Within TM, CrRuFe₂P₄ in Pm is found to have a net magnetization of 0.27 Bohr magnetons per atom.
Within DFT-LDA, Mn₂Fe₃Al₄ in P3̄m1 (at 4 GPa) is found to have a net magnetization of 0.56 Bohr magnetons per atom.
Within vdW-DF2, MnFeIr2Co2In2 in I222 is found to have a net magnetization of 1.13 Bohr magnetons per atom.
Zr2Rh4FeNi in Cmmm was studied in DFT (PBEsol), where its net magnetization equals 0.53 Bohr magnetons per atom.
Ta₂MnCuPt₁₂ in I4/mmm was studied in SCAN+rVV10, where its net magnetization equals 0.31 Bohr magnetons per atom.
Within MVS, Nb3WFe2 in P4/mmm (spins alternating (110) planes) is found to have a net magnetization of 0.00 Bohr magnetons per atom.
Within DFT (r2SCAN), FeAu2In in Pmmm is found to have a net magnetization of 0.00 Bohr magnetons per atom.
MnPd₂Pt₉ in P4/mmm (on the lattice of MnCo2Pt9) was studied in hybrid DFT (HSE06) (remark: doubtful), where its net magnetization equals 0.80 Bohr magnetons per atom.